Ag<sub>3</sub>Al (Pmmn) by r2SCAN -> energy of formation -0.04 eV per atom
TiCo<sub>2</sub>Rh (P4/mmm) by PBEsol -> energy of formation -0.40 eV per atom
CeSeBr (P4/nmm) by WC -> largest spin moment on one atom 0.956 μB
Ti<sub>4</sub>GaCuZn<sub>6</sub> (P2/m), 1/1 superlattice by PBEsol -> density of states within about 0.4 eV of the Fermi level 0.758 states/eV per atom, spin polarisation near the Fermi level -17.43 %, largest spin moment on one atom 0.882 μB
scheelite-type SrMoO<sub>4</sub> (I4<sub>1</sub>/a) by HSE06+BSE -> binding energy of the lowest direct exciton 1.750 eV, energy of the lowest bright exciton 3.813 eV, refractive index at 589 nm with excitons 2.025 [experimental value: refractive index = 1.94 (scheelite, single crystal)]
Ir2Co3Ni3 (Pmn21), 2 + 2 superlattice by r2SCAN -> energy of formation 0.00 eV per atom
Au<sub>2</sub>MnRhS<sub>4</sub> (P2), 1/1 superlattice by PBEsol+SOC -> net moment 0.25 μB per atom
ordered ZnSn<sub>0.5</sub>Ge<sub>0.5</sub>As<sub>2</sub> (Pc), 2/2 superlattice by HSE06 (remark: doubtful: a label or description may not fit the structure that was computed) -> mean distance from Sn to its 4 nearest neighbours 2.593 Å, mean distance from Ge to its 4 nearest neighbours 2.464 Å